First-principles data

## ZnTe (F-43m)
LAK results
conduction-band effective mass: 0.11 m_0
experiment: electron mass = 0.12 m_e (cubic (Td), single crystal)

## Li2PdO2 (Immm), -2.25% uniaxial strain along [010]
GGA-PBE results
remark: doubtful
orientationally averaged effective hole mass (harmonic average): 2.446 m_0